formula, symmetry, system, theory, result
Ta5Mo3(010) slab, No. 12, t_film = 8.0 Å, DFT (PBEsol), N(E) within ~0.2 eV of EF 1.085 states/eV per atom
Sc4RhPt2Zn, No. 166, -, DFT-LDA, N(E) within ~0.2 eV of EF 0.605 states/eV per atom
WFePt2, No. 123, -, HSE06 hybrid DFT, N(E) within ~0.2 eV of EF 0.302 states/eV per atom; spin polarization near the Fermi level -13.08 %; maximum local spin moment 3.473 μ_B
V3AsN(110) slab, No. 63, t_film = 5.9 Å, optB88-vdW, N(E) within ~0.2 eV of EF 0.838 states/eV per atom
BaAu2GaAl(100) slab, No. 119, t_film = 8.9 Å, r2SCAN meta-GGA, N(E) within ~0.2 eV of EF 0.687 states/eV per atom
La3Zn2(101) slab, No. 139, t_film = 7.3 Å, DFT-LDA, N(E) within ~0.2 eV of EF 1.093 states/eV per atom
PdCuZnAl, No. 99, -, DFT (PBEsol), N(E) within ~0.2 eV of EF 0.284 states/eV per atom; mean carrier speed at the Fermi energy 10.30 10⁵ m/s; G_VRH 43.87 GPa; E_Hill 119.8 GPa; elastic constant C11 160.8 GPa; elastic constant C12 143.8 GPa
CrNiN2, I-42d, "(110) surface, 7.6 Å film", DFT (PBEsol), N(E) within ~0.2 eV of EF 0.519 states/eV per atom; spin polarization near the Fermi level 13.55 %; maximum local spin moment 0.489 μ_B